Computed values

compound; symmetry; case; functional; result
C5FeO5; C2/c; at 1.5 GPa; r2SCAN+D3(BJ); "maximum first-shell bond length around carbon 1.145 Å; volumetric change -9.606 %"
Si₂CGe; Cmm2; -; r2SCAN meta-GGA; maximum first-shell bond length around carbon 2.066 Å
C24H16F4I2N2; P-1; +1.2% uniaxial strain along [010]; rVV10; "maximum first-shell bond length around carbon 1.510 Å; mean lateral strain ε_lat -0.399 %"
LaZn₂GeC; Cmcm; (001) biaxial strain, ε = -0.8%; r2SCAN meta-GGA; "maximum first-shell bond length around carbon 1.962 Å; lattice strain perpendicular to the (001) planes 0.670 %"
La₂Ru₂CPb₂; C2/m; under an applied pressure of 1 GPa; r2SCAN meta-GGA; "maximum first-shell bond length around carbon 1.855 Å; volumetric change -1.248 %"
Sc₂TaC₂; C2/c; (001) biaxial strain, ε = -2%; r2SCAN meta-GGA; "maximum first-shell bond length around carbon 2.340 Å; lattice strain perpendicular to the (001) planes 0.841 %"
C2H6N10S2; P-1; -1% biaxial strain in the (001) plane; HSE06+D3; "maximum first-shell bond length around carbon 1.444 Å; lattice strain perpendicular to the (001) planes 0.409 %"
C₂H₆Zn; P2₁/c; under an applied pressure of 1 GPa; HSE06+D3; "maximum first-shell bond length around carbon 1.093 Å; volumetric change -9.346 %"
C8H14O4; P1; at 1.5 GPa; rVV10; "maximum first-shell bond length around carbon 1.538 Å; volumetric change -7.858 %"
ordered Si₁.₅Ge₀.₅C; Cmc2₁; uniaxially strained by -0.5% along [100]; HSE06 hybrid DFT; "maximum first-shell bond length around carbon 1.943 Å; mean lateral strain ε_lat 0.077 %"
C₁₆H₁₀HgN₄O₂; P-1; under an applied pressure of 3 GPa; r2SCAN+D3(BJ); "maximum first-shell bond length around carbon 1.450 Å; volumetric change -11.88 %"
Sc₂W₂BC₂; P1; (001) biaxial strain, ε = -0.8%; r2SCAN meta-GGA; "maximum first-shell bond length around carbon 2.365 Å; lattice strain perpendicular to the (001) planes 0.358 %"
C₂ClNO; P-1; -; HSE06+D3; maximum first-shell bond length around carbon 1.193 Å
C₁₆H₆F₄N₂O₂; P2₁/c; under an applied pressure of 4 GPa; r2SCAN+D3(BJ); "maximum first-shell bond length around carbon 1.477 Å; volumetric change -13.49 %"
CF₃I; Cmce; -; r2SCAN+D3(BJ); maximum first-shell bond length around carbon 1.330 Å
C20H18; C2; at 1.5 GPa; r2SCAN+D3(BJ); "maximum first-shell bond length around carbon 1.503 Å; volumetric change -9.458 %"
C26H26S2; P-1; -; r2SCAN+D3(BJ); maximum first-shell bond length around carbon 1.500 Å
C₃₀H₁₂O₄; P-1; under an applied pressure of 6 GPa; rVV10; "maximum first-shell bond length around carbon 1.447 Å; volumetric change -16.70 %"
C₁₂H₄F₄Cl₂O₂; P-1; under an applied pressure of 4 GPa; r2SCAN+D3(BJ); "maximum first-shell bond length around carbon 1.383 Å; volumetric change -16.94 %"
C5H8O3S2; P21/c; at 2 GPa; HSE06+D3; "maximum first-shell bond length around carbon 1.321 Å; volumetric change -13.38 %"
C₉H₆CrO₃ (benchrotrene); P2₁/m; under an applied pressure of 3 GPa; HSE06+D3; "maximum first-shell bond length around carbon 1.162 Å; volumetric change -14.68 %"
C₆HBr₂N₃O₆; C2; under an applied pressure of 4.5 GPa; r2SCAN+D3(BJ); "maximum first-shell bond length around carbon 1.465 Å; volumetric change -16.24 %"
C₄H₁₀O; P1; under an applied pressure of 3 GPa; rVV10; maximum first-shell bond length around carbon 1.104 Å
C₅H₆N₂O₅; P-1; (001) biaxial strain, ε = +2.4%; r2SCAN+D3(BJ); "maximum first-shell bond length around carbon 1.501 Å; lattice strain perpendicular to the (001) planes -1.790 %"